When vacancy-assisted diffusion of substitutional F on O sites in m-zirconia (path: the lowest for long-range travel within one plane, charge +1) is calculated with HSE06 (remark: a rival form or path lies close; not checked against measurements), the lowest principal value of the migration dipole tensor, P_saddle − ⟨P_ground⟩ with the ground state averaged over its orientations (positive when it dilates the lattice) is -7.3 eV, the intermediate principal component of the activation elastic dipole, saddle point minus orientation-averaged ground state (positive if it expands the crystal) is -0.5 eV and the max. principal value of the migration dipole tensor, transition state minus orientational average of the ground state (> 0 for expansion) is 5.6 eV. We ran r2SCAN+rVV10 on polar orthorhombic (Pca21) ZrO2 with In on 6.25% of the cation sites and compensating vacancies on 1.56% of the O sites ((001) film at 0% biaxial strain, one quasi-random Zr30In2O63 cell, uniform polarization reversal with the polar and spacer layers swapping roles) (remark: not checked against measurements) and found that its energy barrier to polarisation reversal, ΔEb is 36.2 meV per formula unit, its E_reversed − E_initial (dopants fixed in place) is 9.4 meV per formula unit and its Ps along c (ΔP/2) is 49.7 μC cm⁻². We ran LC-ωPBE-D3(BJ)/SMD//B3LYP-D4 on the aqueous cleavage of the Si-Sb bond of SiH2(OH)-SbH2 (a cluster model of antimony-doped silicon) by water (helped by NH3) (associative pathway, 3 additional explicit waters, etchant concentration 1 mol/L) (remark: this method missed its lab check) and found that its relative Gibbs energy of the post-reaction complex (25 °C, separated reactants as zero) is -43.6 kJ mol⁻¹. We ran r2SCAN ΔSCF on HSE06 geometries on a C atom (bonded to 1 H at 1.09 Å and 3 Si at 1.86 to 1.87 Å; bonded to the added H; 3.9 Å into the 4H-SiC from the interface at the Si face (0001) of 4H-SiC) at a Si vacancy with added 3 H (charge -1; 3.4 Å into the 4H-SiC from the interface at the Si face (0001) of 4H-SiC) in a stack of SiO₂/4H-SiC (polar faces) (remark: atoms' shifts narrowly missed their lab check; one small model of the interface) and found that its change in the same atom's C 1s binding energy on introducing the defect is -0.46 eV. We ran HISS on a missing N atom next to Hf substituting for Al (VN–HfAl) in wurtzite aluminum nitride (spin-polarized, total moment 1 μB at charge state +3 and 0 μB at charge state +2) (remark: the pair isn't bound at some charges; such values missed their lab check) and found that its Franck–Condon shift dFC in charge state +3, from the geometry of charge state +2 is 1.12 eV, its HR factor, q = +3, starting at the q = +2 geometry is 31, its ħΩ (charge +3, +3/+2 configuration coordinate) is 31 meV, its Franck–Condon shift dFC in charge state +2, from the geometry of charge state +3 is 1.12 eV, its HR factor, q = +2, starting at the q = +3 geometry is 29 and its ħΩ (charge +2, +3/+2 configuration coordinate) is 34 meV. We ran rev-vdW-DF2 on the band of the antisymmetric deformation of CH3 bonded to Si (6 modes per cell) at the reacting site before the step O-SiMe3* + AlMe2(OiPr) → O-AlMe(OiPr)* + SiMe4 (earlier: SiMe3(NMe2) binds at O-H and loses NMe2 as HNMe2) on (101) surface of α-cristobalite SiO₂ with 4.9 Q³ silanols/nm² (computational cell 1.6 nm² in area) (remark: such values missed their lab check in r2SCAN+rVV10) and found that its intensity-weighted band centre (harmonic) is 1414 cm⁻¹. When CF₃CO adsorbed on Ir(111) with an O precoverage of 5.8 nm⁻² (slab area 1.03 × 10⁻¹⁴ cm² per cell) is calculated with rev-vdW-DF2 (remark: this method missed its lab check on clean surfaces), the formation energy ΔEf with respect to gaseous H₂O, CH₄, HF and H₂ is 3.88 eV and the adsorption energy difference from the bare surface (positive if weaker) is 0.24 eV. When a Si dangling bond (backed by three Si) with added NH₂ near the Al₂O₃/Si(001) interface (0.9 Å deep in Si, interface 1, top Al₂O₃/Si(001) interface) is calculated with HSE06 (remark: one site in one model; the site was built around H, so may be tight; a lower structure may be missing; the passivant also bonds to other atoms; its depth differs with its charge; not checked against measurements), the passivation reaction energy (negative if exothermic) exchanging atoms with N₂ molecules and H₂ molecules at a Fermi level at mid-gap of Si is -2.21 eV and the ΔE_pass (from NH₃, 1/2 H₂ released, EF at Si midgap, negative if exothermic) is -1.10 eV. When the surface reaction SiH₃Cl* → SiH₂Cl* + H* over CoSi(100) (Co/Si termination) at a Me-amd coverage of 3.2 per nm² (1.56 nm² cell, Me-amd: N,N'-dimethylacetamidinate) is calculated with optB88-vdW//rev-vdW-DF2 (remark: the same calculation in rev-vdW-DF2 missed its lab check on clean surfaces' barriers; the surface itself rearranges; the layer rearranges into a higher form than its reference, and a lower one may exist; it may split as it lands; the layer has a lower arrangement that the search missed), the reaction barrier measured from the adsorbed reactant is 0.21 eV. When a missing Ga atom next to Mn substituting for Ga (VGa–MnGa) in wurtzite gallium nitride (space group P6₃mc) (charge-state-specific ground-state geometry) is calculated with r2SCAN (remark: the spin is unsure; not checked against measurements), the relaxation volume of the defect with charge +1, electron chemical potential at the VBM is 1.0 Å³, the ΔV_rel (q = +1, EF = EC) is 6.7 Å³, the strain derivative of the defect formation energy, dE_f/dε, for biaxial tension in the (001) plane, q = +1, EF at the VBM is -62 meV/%, the rate of change of the formation energy with uniaxial-stress tensile strain along [100], q = +1, Fermi energy at the valence band edge, lowest value over orientations is -41 meV/% and the formation energy change per unit tensile strain under [100] uniaxial stress, highest value over orientations, q = +1, EF at the valence band maximum is 7 meV/%. We ran B2GP-PLYP-D3(BJ)//ωB97X-D3(BJ) on the gas-phase dissociative ionization e⁻ + Hf(NMe2)3(NSi2H6) → Hf(NMe2)2(NSi2H6)⁺ (rearranged) + NMe2 + 2 e⁻ (remark: not checked against measurements) and found that its 0 K thermochemical limit for the reaction is 9.14 eV. When gaseous YC14H19O, the monomer of Y2(OtBu)2(C5H5)4 (from the crystal with space group P21/c, 2 formula units per primitive cell, hypothetical packing copied from the Er analogue) is calculated with rev-vdW-DF2, the net dipole moment is 0.25 D. When Cu at the Σ9 (221)[1-10] symmetric tilt grain boundary in bcc Mo (1.12 solute atoms per nm²) is calculated with RPBE (remark: the same calculation in r2SCAN missed its lab check), the ΔE_seg of the lowest-energy segregation site vs. the most stable bulk Mo site (negative = favourable) is -1.27 eV. When interstitial Y in amorphous SiOCN containing 11% H (charge state +1, averaged over cells) is calculated with r2SCAN (remark: the glass is a bond-switching model), the q_Bader(Y) at the migration saddle is 2.13 e, the total magnetic moment at the transition state of migration is 0.0 Bohr magnetons, the nearest-neighbor distance of Y at the transition state of migration is 1.99 angstrom and the elastic strain energy of the glass network at the migration transition state is 7.09 eV. We ran r2SCAN+rVV10 on rescaled PBEsol geometries on the (3 3 2̄)-oriented surface of molybdenum disilicide (C11b, vicinal (110) surface, unreconstructed, edge termination with the third lowest PBEsol energy at intermediate chemical potentials midway between the pure elements, Si-poor by 1 atom per period relative to crystal and terraces, least-coordinated atom Mo with 5 nearest neighbours) (remark: not checked against measurements; run without spin, though a magnetic state lies lower) and found that its WF is 3.81 eV. When Si substituting for In next to Mo substituting for In (SiIn–MoIn) in bixbyite indium oxide (charge +2, spin 1, on the In site with 6 O at a mean 2.19 Å and the In site with 6 O at a mean 2.19 Å, about C1 symmetry, nucleus: In with 6 O at 2.13 to 2.29 Å, 3.34 Å from the atom with the most spin) is calculated with PBEsol on HSE06 geometries (remark: the isotropic part lacks core polarization), the A_iso(¹¹⁵In) is 236 MHz and the axial component of the ¹¹⁵In hyperfine tensor, (A∥ − a_iso)/2 is 2.76 MHz. We ran r2SCAN on an O atom (bonded to 1 In and 2 Ga; 3.78 Å from the defect) at an O vacancy (charge +2; the missing O was bonded to 3 Ga; nearest metals Ga at 2.4 Å, Ga at 2.8 Å, Ga at 2.9 Å, Ga at 3.2 Å and Ga at 3.3 Å) in amorphous In-Ga-Zn oxide (In:Ga:Zn = 1:4:1) (remark: not checked against measurements; a learned potential made the glass; includes a lasting rearrangement of the glass; without the cell's charged background, about 0.2 eV higher per unit of positive charge; with the core hole its sign may differ) and found that its initial-state chemical shift of the O 1s binding energy from its mean in the defect-free film is 0.39 eV and its initial-state O 1s core-level binding energy shift relative to the same atom in the defect-free structure is -0.09 eV. When polar orthorhombic Hf₀.₅Zr₀.₅O₂ (space group 29) with cation-site Lu at 6.25% and compensating O vacancies on 1.56% of the O sublattice ((111)-oriented film at +2% epitaxial strain, biaxial, one Hf₁₅Zr₁₅Lu₂O₆₃ special quasirandom structure, uniform switching through the Pbcm phase, oxygen ions passing through the cation planes) is calculated with r2SCAN (remark: the same calculation in r2SCAN+rVV10 missed its lab check; real films switch at far lower fields), the intrinsic Ec from the steepest slope of the path (forward) is 19.1 MV/cm and the intrinsic coercive field for backward switching, from the steepest slope of the energy path is 18.0 MV/cm. When (100) cleavage through a layer of interstitial H in copper (space group Fm3̄m) (hydrogen sheet concentration 3.92/nm², equivalent to 1 in every 4 primitive planar cells, neutral supercell, split at an interlayer distance of 1.79 Å) is calculated with PBEsol on rescaled r2SCAN geometries, the relaxed ΔW_sep per H atom (bulk-to-surface E_seg, negative if embrittling) is -0.63 eV and the relative shift of the relaxed separation work from the pure-crystal value is -10.8 %. When an O interstitial (Oᵢ) in ordered Hf₀.₅Zr₀.₅O₂ (space group Pc) (spin-polarized, total moment 1 μB at charge state +1 and 0 μB at charge state 0) is calculated with HISS (remark: one charge is never the lowest (negative U)), the configuration coordinate displacement ΔQ for the +1/0 transition is 2.74 amu^½ Å and the maximum displacement of any atom between the q = +1 and q = 0 geometries is 0.20 angstrom. When H₂SO₄ attack on a Si(OSiH₃)₂F-OSiH₃ cluster representing SiO₂ with Si–O bond rupture in aqueous medium (3 extra explicit H2O, [preassociated etchant] = 1 M, associative mechanism) is calculated with PBE0-D3(BJ)/SMD//B3LYP-D4 (remark: this method missed its lab check; the change with temperature is unreliable), the log10 of the per-bond transition state theory rate in s⁻¹ at 80 °C with 1 M preformed etchant complex is -0.2 and the log10 of the per-bond transition state theory rate in s⁻¹ at 160 °C with 1 M preformed etchant complex is 0.3. We ran PBEsol + non-self-consistent spin-orbit coupling on rescaled r2SCAN geometries on a free-standing (112) nanofilm (thickness 3.04 nm) of tantalum phosphide (space group I4₁md) (28-atomic-layer slab, asymmetrically terminated, topmost layer Ta, 300 K, J ∥ [11̄0]) (remark: not checked against measurements; functionals differ widely on its moments) and found that its width-normalized ballistic conductance at ΔEF = -0.2 eV is 3.63 G₀/nm, its width-normalized ballistic conductance at ΔEF = -0.1 eV is 4.27 G₀/nm, its width-normalized ballistic conductance at ΔEF = +0.1 eV is 3.62 G₀/nm and its width-normalized ballistic conductance at ΔEF = +0.2 eV is 4.37 G₀/nm. When a surface Hf atom (bonded to 3 O and 5 F, and to N of the adsorbate; 1.6 Å below the adsorbate-free surface's top heavy atom) beside intact adsorbed Zr(NMe2)4 on fluorinated monoclinic HfO₂(1̄11) with a surface F density of 18.3 × 10¹⁴ cm⁻² (adsorbate coverage of 0.76 per nm²) is calculated with r2SCAN on r2SCAN+rVV10 geometries (remark: the surface is metastable, as it has a lower form; a bond of the surface opens; less sure, as electrons probably drifted into a level that the hole pulls down), the final-state partial charge on Hf from Bader analysis, including the charge of the core hole is 2.79 e. When an O atom (bonded to 3 Ga; 3.22 Å from the defect) at an O vacancy (charge +2; the missing O was bonded to 3 Ga; nearest metals Ga at 1.9 Å, Ga at 2.2 Å, Ga at 2.3 Å, Ga at 3.0 Å and Ga at 3.5 Å) in a-GaZnO (Ga:Zn = 5:1) is calculated with LAK on r2SCAN geometries (remark: such values missed their lab check; a learned potential made the glass), the ¹⁷O C_Q is 6.17 MHz.